{"compound": "rutile tin dioxide", "method": "G0W0 from r2SCAN", "theoretical E_g^QP (G₀W₀) [eV]": 3.31, "observed": "band gap = 3.5 eV (rutile)"}
{"compound": "HfZrO4(001) (P21) [ferroelectric hafnia (100)] with a BaSe(100) (Fm-3m) overlayer", "method": "r2SCAN+rVV10", "interface separation energy [J/m²]": 0.851, "shortest distance across the interface [Å]": 2.56, "interface dipole potential [eV]": -1.53}
{"compound": "NbRuSb(110) (F-43m)/TiNiSn(110) (F-43m) heterointerface", "method": "r2SCAN+rVV10 with HSE06 band edges", "valence band lineup (film measured from the substrate) [eV]": 0.0634, "conduction band lineup (film measured from the substrate) [eV]": 0.461}
{"compound": "GaSb0.5As0.5/AlAs heterojunction, pseudomorphic on In0.012Al0.988As(110)", "method": "HSE06 + SOC", "conduction band lineup (second layer measured from the first layer) [eV]": 0.0540, "valence band lineup (first layer measured from the second layer) [eV]": 1.24, "theoretical bandgap of the first layer [eV]": 0.701, "theoretical bandgap of the second layer [eV]": 1.99}
{"compound": "Li3As(0001) (P63/mmc) with a Ni3C(01-12) (R-3c) overlayer", "method": "r2SCAN+rVV10", "remark": "this method failed a lab check: work of separation", "interface separation energy [J/m²]": 1.88}
{"compound": "hexagonal InSc3B4", "space_group": "P-6m2, #187", "method": "r2SCAN", "theoretical band gap [eV]": 0.00}
{"compound": "P(010) (Cmce) with a CaO(100) (Fm-3m) overlayer", "method": "r2SCAN+rVV10", "interface separation energy [J/m²]": 0.443, "shortest distance across the interface [Å]": 3.23, "interface dipole potential [eV]": -0.570}
{"compound": "SrTiO3(100) (Pm-3m) with a FePd(001) (P4/mmm) overlayer", "method": "r2SCAN+rVV10", "remark": "this method failed a lab check: work of separation", "interface separation energy [J/m²]": 3.10}
{"compound": "HfO2(11-1) (P21/c)/BaS3(100) (P-421m) heterointerface", "method": "r2SCAN+rVV10 with HSE06 band edges", "valence band lineup (film measured from the substrate) [eV]": -2.36, "conduction band lineup (film measured from the substrate) [eV]": 0.853}
{"compound": "RbN3(001) (I4/mcm) with a SrS(100) (Fm-3m) overlayer", "method": "r2SCAN+rVV10", "interface separation energy [J/m²]": 0.507, "shortest distance across the interface [Å]": 2.71, "interface dipole potential [eV]": 0.183}
{"compound": "Y6WO12(11-20) (R-3) with a MoS2(0001) (R3m) overlayer", "method": "r2SCAN+rVV10", "interface separation energy [J/m²]": 0.458, "shortest distance across the interface [Å]": 2.94, "interface dipole potential [eV]": 0.559}
{"compound": "BiScHf2O8", "space_group": "P2", "method": "PBEsol", "density [g/cm3]": 8.31, "E_compound − E_competing phases [meV/atom]": 44}